1. dissociation of CH3C(C)CH* into CH2C(C)CH* and H* on N-terminated ε-TaN(10-11): RPBE//rev-vdW-DF2 (remark: not checked against measurements) reaction energy with each species adsorbed separately 0.20 eV
2. oxygen vacancy (V_O) in amorphous indium gallium zinc oxide with In:Ga:Zn = 2:1:2, 161-atom cell, configuration 1: HISS + transition-state theory with r²SCAN prefactors (remark: a learned potential made the glass; not checked against measurements; corrected for the glass's own relaxation) Ea from an Arrhenius fit of the defect diffusivity over 100–400 °C, charge state +2 1.43 eV, lg(D0 / cm² s⁻¹), charge state +2, Arrhenius fit over 100–400 °C -1.4
3. gas-phase dissociative ionization e⁻ + Mo(O)Et → MoEt + O⁺ + 2 e⁻: PBE0-D3(BJ)//ωB97X-D3(BJ) (remark: not checked against measurements) thermochemical onset at 0 K 19.69 eV
4. polar orthorhombic (Pca21) HfO2 with Ce on 9.38% of the cation sites, stress-free, single Hf29Ce3O64 special quasirandom structure, collective polarization reversal through the nonpolar tetragonal intermediate: r²SCAN+rVV10 VTS per cation 33.85 Å3, calculated Eg (at the transition state) 2.53 eV